Calculated properties

a parallel bilayer of GaS in AbbA AbbA stacking (stacking listed bottom to top, anions in uppercase) was studied in optB86b-vdW (remark: not checked against measurements; sensitive to the choice of valence shells), where its energy relative to AbbA BccB stacking equals 65.21 meV per unit cell and its interlayer spacing between the facing atomic planes equals 3.731 Å.